Calculated properties

| Compound | Symmetry | Functional | Remark | V_O diffusion barrier E_mig for transport in all three directions at the HSE06 level [eV] |
|---|---|---|---|---|
| NbBO4 | I41/amd | HSE06 (on a learned potential's structures, which DFT didn't relax again where its forces were small, with any size correction from that potential's own relaxations, and in HSE06's lattice) | here with no correction for the supercell's size | 1.96 |
| cubic In2Mn2O7 | Fd-3m, cubic | HSE06 (on a learned potential's structures, which DFT didn't relax again where its forces were small, with any size correction from that potential's own relaxations, and in HSE06's lattice) | here with no correction for the supercell's size | 0.82 |
| monoclinic MoHfO4 | C2/m, monoclinic | a search for hops corrected in HSE06 (with a learned potential, which alone relaxed some or all structures) | here with no correction for the supercell's size | 1.42 |
| Hf2TiO6 | P42/mnm | a search for hops corrected in HSE06 (with a learned potential, which alone relaxed some or all structures) | - | 1.26 |
| tetragonal zirconium(IV) oxide | P42/nmc, tetragonal | a search for hops corrected in HSE06 (with a learned potential, which alone relaxed some or all structures) | - | 0.76 |
| Mg3NiO4 | Pm-3m | a search for hops corrected in HSE06 (with a learned potential, which alone relaxed some or all structures) | here with no correction for the supercell's size | 2.31 |
| perovskite lanthanum scandium oxide | - | a search for hops corrected in HSE06 (with a learned potential, which alone relaxed some or all structures) | - | 0.54 |
| trigonal ZrGe2O6 | P-31m, trigonal | HSE06 (on a learned potential's structures, which DFT didn't relax again where its forces were small, with any size correction from that potential's own relaxations, and in HSE06's lattice) | here with no correction for the supercell's size | 2.09 |